Calculated properties

* Mg6SnAl (P4/mmm): r²SCAN+SOC volume 21.4 Å3/atom
* trigonal Li$_{2}$SrSe$_{2}$ (P$\bar{3}$m1, no. 164): DFT-PBEsol (remark: without LO-TO splitting) highest phonon wavenumber at q = 0 (without LO–TO splitting) 355 cm^-1
* monoclinic Y$_{5}$InN$_{6}$ (P2/m, no. 10): evGW0@r²SCAN calculated direct band gap 1.232 eV
* orthorhombic Tl$_{3}$In$_{2}$P$_{3}$S$_{3}$ (Pmm2, no. 25): MS1 electron band mass 0.08 mₑ
* tetragonal Ti$_{3}$Pt$_{2}$Ga (P4/mmm, no. 123): DFT-PBEsol volume 15.0 Å3/atom
* tetragonal HfTiMoPd (P4mm, no. 99): DFT-HSE06 volume 16.9 Å3/atom
* rhombohedral PbGe$_{8}$C (R3m, no. 160): GFN1-xTB (tight binding) volume 23.4 Å3/atom
* Cd2PbSe2S2 (Fmm2): PET-OMAD-S (machine-learned potential) min. optical phonon freq. at Γ (imag. as negative) 52.02 cm^-1
* rhombohedral MgCdS$_{2}$ (R3m, no. 160), +1.5% biaxial strain in the (0001) plane: DFT-PBEsol calculated band-gap energy 1.78 eV
* CuAu-ordered GaAlN$_{2}$ (P$\bar{4}$m2, no. 115): DFT (LDA) volume 10.9 Å3/atom
* tetragonal Ni$_{6}$GaAs (P4/mmm, no. 123): rev-vdW-DF2 density of states N(E) averaged over approximately E$_{F}$ ± 0.2 eV 0.707 states/eV per atom
* orthorhombic Al$_{2}$NP (Pmn2$_{1}$, no. 31), at 6 GPa: DFT-HSE06 calculated band-gap energy 1.05 eV
* Mg2HgSSe2 (P3m1): SevenNet-0 (machine-learned potential) (remark: without LO-TO splitting) highest phonon wavenumber at q = 0 (without LO–TO splitting) 293 cm^-1
* orthorhombic Ba$_{2}$MgCd$_{3}$Ge$_{4}$ (C222, no. 21), -1% biaxial strain in the (001) plane: DFT-r2SCAN lattice parameter a 6.571 angstrom, length of lattice vector b 11.19 angstrom, lattice constant c 6.700 angstrom, calculated density 6.247 g/cm^3, mean distance to the closest neighbouring atom 2.837 angstrom, min. Mg–1NN distance 2.754 angstrom
* monoclinic Rb$_{4}$AuHCl$_{2}$ (P2/m, no. 10), on the lattice of Cs4AuHCl2: MACE-MPA-0 (machine-learned potential) min. optical phonon freq. at Γ (imag. as negative) 29.41 cm^-1
* rhombohedral GeSbTe$_{3}$ (R3m, no. 160), -0.8% uniaxial strain along [1-100]: r²SCAN+rVV10 mean lateral strain ε$_{lat}$ 0.263 %